First-principles data

| Crystal | Case | Functional | Remark | Result |
|---|---|---|---|---|
| clean monoclinic HfO2(001) surface | etch step *OH + *OH → *O + H2O(g) (H2O forming from OH and a neighbouring OH; once the site has reacted with 2 HBr), 1.06 nm² cell | r²SCAN+rVV10 | not checked against measurements; the initial surface may have a lower form; the product is barely a minimum; the surface is metastable, as it has a lower form | reaction energy with the products still adsorbed 1.38 eV |
| dissociation of adsorbed CH2NH into adsorbed CH2N and an adsorbed H atom on Ni-terminated δ-Ni2Si(100) (axes b < a < c) | - | RPBE//rev-vdW-DF2 | not checked against measurements | reaction energy relative to isolated adsorbed species, without coadsorbate interactions 0.18 eV |
| SiHBr3* dissociation into SiBr3* and H* on the Si-terminated C49-TiSi2(021) surface (a < c < b) | - | RPBE//rev-vdW-DF2 | not checked against measurements | reaction energy relative to isolated adsorbed species, without coadsorbate interactions -0.52 eV |
| amorphous Si3N4 with 4.3 NH2 and 4.3 NH per nm² | reaction [C5H7O2]* + HfCl4 → Cl* + [C5H7O2]HfCl3 at a full inhibitor layer of acetylacetone (enol) (bound by Hacac + NH2* → C5H7O2* + NH3; 3.4 per nm²), less one molecule per cell,, 1.16 nm² cell | optB88-vdW//r²SCAN+rVV10 | not checked against measurements; its edge-sharing tetrahedra may be unusually reactive; one patch of a glass that a learned potential made; the separated products may be too high; the slab has a lower form | E(separated products) − E(separated reactants) -0.15 eV |
| dissociation of adsorbed AlBr into adsorbed Al and Br on Mo(111) | - | optB88-vdW//rev-vdW-DF2 | this method puts whole depositions too far uphill | reaction energy relative to isolated adsorbed species, without coadsorbate interactions -0.49 eV |
| CH3NH2* decomposition to CH3* and NH2* over the Si-terminated (210) facet of TiSi (lattice parameters ordered b < c < a) | - | optB88-vdW//rev-vdW-DF2 | not checked against measurements | reaction energy relative to isolated adsorbed species, without coadsorbate interactions 0.06 eV |
| amorphous SiO2 with 4.1 OH per nm² | reaction O-H* + Ru(EtCp)(dmpd) → O-Ru(EtCp)* + Hdmpd (Ru(EtCp)(dmpd) = (2,4-dimethylpentadienyl)(ethylcyclopentadienyl)ruthenium) at a full inhibitor layer of bis(dimethylamino)dimethylsilane (bound by SiMe2(NMe2)2 + H* → SiC4H12N* + C2H7N; 2.1 per nm²), less one molecule per cell,, 1.45 nm² cell | optB88-vdW//r²SCAN+rVV10 | not checked against measurements; one patch of a glass that a learned potential made; the reference layer relaxed to a lower form; the slab has a lower form | ΔE_rxn (separated reactants → adsorbed products) -0.40 eV; E(separated products) − E(separated reactants) 0.88 eV |
| fluorine-passivated α-Al2O3(0001) with 15.3 fluorine atoms per nm² | ligand transfer F* + SiHCl(CH3)2 → Cl* + SiHF(CH3)2, which hands Cl to a top Al atom (originally bonded to 3 O and 3 F), 1.37 nm² cell | ωB97M-V//r²SCAN+rVV10 | not checked against measurements; a surface atom is also pulled from its site; the product has a lower form | energy of reaction between the separated reactants and the separated products 2.36 eV; energy of the desorbed gaseous product relative to its adsorbed state 0.93 eV |
| reaction TiF* + H* → Ti* + HF* on Al-terminated γ-TiAl(110) | - | optB88-vdW//rev-vdW-DF2 | this method puts whole depositions too far uphill | reaction energy relative to isolated adsorbed species, without coadsorbate interactions 2.58 eV |
| reaction CH2CHCHCH* + O* → CH2CHCHC* + OH* on the Ru(10-11) surface | - | optB88-vdW//rev-vdW-DF2 | not checked against measurements | reaction energy relative to isolated adsorbed species, without coadsorbate interactions -0.02 eV |
| splitting of chemisorbed CH3CHCH3 into adsorbed CH3CHCH2 and a hydrogen adatom on Al-terminated Al3Ti(110) | - | rev-vdW-DF2 | not checked against measurements | reaction energy relative to isolated adsorbed species, without coadsorbate interactions 0.51 eV |
| reaction Mo(N(CH3)2)2* + H* → Mo(N(CH3)2)* + HN(CH3)2* on Si-terminated Mo5Si3(110) | - | rev-vdW-DF2 | this method puts whole depositions too far uphill | reaction energy relative to isolated adsorbed species, without coadsorbate interactions 0.32 eV |
| the reaction MoNCl2* + H* → MoNCl* + HCl* on Mo/N-terminated β-Mo2N(001) | - | RPBE//rev-vdW-DF2 | this method puts whole depositions too far uphill | reaction energy relative to isolated adsorbed species, without coadsorbate interactions 1.65 eV |
| Ti(NH)Cl2(ads) → TiCl2(ads) + NH(ads) on mixed-terminated (N/Ti) TiN(100) | - | rev-vdW-DF2 | this method puts whole depositions too far uphill | reaction energy relative to isolated adsorbed species, without coadsorbate interactions 1.93 eV |
| Ir(CH3)(CO)3(ads) → Ir(CO)3(ads) + CH3(ads) on mixed-terminated (Al/Ir) IrAl(110) | - | r²SCAN+rVV10//rev-vdW-DF2 | this method puts whole depositions too far uphill | reaction energy relative to isolated adsorbed species, without coadsorbate interactions -0.10 eV |
| reaction AlCpCl2* → AlCl2* + (Cp)* on Al-terminated θ-CuAl2(001) | - | RPBE//rev-vdW-DF2 | this method puts whole depositions too far uphill | reaction energy relative to isolated adsorbed species, without coadsorbate interactions -0.03 eV |
| surface reaction COH_ads → CO_ads + H_ads on single-crystal Co(0001) | - | rev-vdW-DF2 | not checked against measurements | reaction energy relative to isolated adsorbed species, without coadsorbate interactions -0.88 eV |
| clean (110) face of GaSb | reaction As (adatom) + Sb (top layer) → As (top layer) + Sb (adatom) (an adatom's exchange into the top layer), 1.58 nm² cell | rev-vdW-DF2//r²SCAN+rVV10 | not checked against measurements | net energy change on reaction, ΔE -0.26 eV |
| decomposition of Mo(CO)2* to Mo(CO)* + CO* on the Si-terminated (10-11) facet of hexagonal-phase MoSi2 | - | rev-vdW-DF2 | this method puts whole depositions too far uphill; the surface itself rearranges | reaction energy relative to isolated adsorbed species, without coadsorbate interactions 0.52 eV |
| a-SiBCN (8 at.% H, Si28B24N54C8H10 supercell) | reaction Si-N + H2O → Si-OH + H-N of one molecule with one Si-N bond, mean over 3 typical bonds | rev-vdW-DF2 on r²SCAN+rVV10 geometries | the same calculation in r2SCAN+rVV10 missed its lab check on reaction energies; the glass is a bond-switching model; this glass's gap and easiest reactions may be those of defects; many such bonds gave no path; at some sites the attacked bond doesn't fully break | reaction energy relative to the gas-phase molecule and the pristine glass (negative = exothermic) 0.79 eV |
| Rh(CH2CHCH2)(CO)2(ads) → Rh(CH2CHCH2)(CO)(ads) + CO(ads) on mixed-terminated (Al/Rh) RhAl(110) | - | optB88-vdW//rev-vdW-DF2 | this method puts whole depositions too far uphill | reaction energy relative to isolated adsorbed species, without coadsorbate interactions -0.42 eV |
| the reaction NiCp(NO)* → Ni(NO)* + (Cp)* on Al/Ni-terminated NiAl(110) | - | rev-vdW-DF2 | this method puts whole depositions too far uphill | reaction energy relative to isolated adsorbed species, without coadsorbate interactions 1.17 eV |
| reaction Ir(C2H4)2(Cp)* + O* → Ir(C2H4)2* + cyclo[CH(O)CHCHCHCH]* on Ir(211) | - | r²SCAN+rVV10//rev-vdW-DF2 | this method puts whole depositions too far uphill | reaction energy relative to isolated adsorbed species, without coadsorbate interactions -1.27 eV |
| reaction iPr-dad* → 2 CH3CH(CH3)NCH* on Al/Co-terminated CoAl(110) | iPr-dad: 1,4-diisopropyl-1,4-diazabutadiene | r²SCAN+rVV10//rev-vdW-DF2 | not checked against measurements; the slab's lower magnetic state isn't used | reaction energy relative to isolated adsorbed species, without coadsorbate interactions -0.73 eV |
| BN* dissociation to B* and N* on the Si-terminated CoSi2(111) surface | - | optB88-vdW//rev-vdW-DF2 | not checked against measurements; the surface itself rearranges | reaction energy relative to isolated adsorbed species, without coadsorbate interactions 1.65 eV |
| splitting of chemisorbed SiHF into adsorbed SiH and a fluorine adatom on Si-terminated NbSi2(10-12) | - | RPBE//rev-vdW-DF2 | not checked against measurements; the surface itself rearranges | reaction energy relative to isolated adsorbed species, without coadsorbate interactions -0.08 eV |
| hydroxylated hexagonal La2O3(0001) at a coverage of 10.0 OH per nm² | reaction O-Hf(C5H5)(NMe2)2* + H2O → O-Hf(C5H5)(NMe2)(OH)* + HNMe2 (co-reactant's ligand exchange; following O-H* + HfCp(NMe2)3 → O-Hf(C5H5)(NMe2)2* + HNMe2; the grafted Hf is bonded to one O and one OH of the surface), 1.20 nm² cell | RPBE//r²SCAN+rVV10 | not checked against measurements; other bonds change too | E(separated products) − E(separated reactants) -1.61 eV |
| reaction ScHCp2* + H* → ScCp2* + H2* on Al/Sc-terminated Al3Sc(111) | - | RPBE//rev-vdW-DF2 | this method puts whole depositions too far uphill | reaction energy relative to isolated adsorbed species, without coadsorbate interactions 0.42 eV |
| the reaction CCHCHCHC* → CHCHCHC* + C* on Si-terminated ZrSi2(021) (axes c < a < b) | - | RPBE//rev-vdW-DF2 | not checked against measurements | reaction energy relative to isolated adsorbed species, without coadsorbate interactions -0.19 eV |
| the reaction BCl3* → BCl2* + Cl* on W(110) | - | optB88-vdW//rev-vdW-DF2 | not checked against measurements | reaction energy relative to isolated adsorbed species, without coadsorbate interactions -0.86 eV |
| hydroxylated m-ZrO2(-111) surface (4.5 bridging OH/nm²) | reaction Mo(CO)6 → Mo(CO)5* + CO, 1.33 nm² cell | ωB97M-V//r²SCAN+rVV10 | not checked against measurements | ΔE_rxn (separated reactants → adsorbed products) -0.35 eV; E(separated products) − E(separated reactants) -0.19 eV; energy cost of desorbing the volatile by-product 0.16 eV |
| clean (10-10) face of GaN | reaction Mg(C5H5)2(g) → MgC5H5* + C5H5* (dissociative adsorption; MgC5H5 goes to the N atom and C5H5 to the Ga atom) at two top atoms that surface each other across a trough (bare Ga and bare N), 1.32 nm² cell | RPBE//r²SCAN+rVV10 | not checked against measurements | reaction energy ΔE, separated reactants → product -0.42 eV |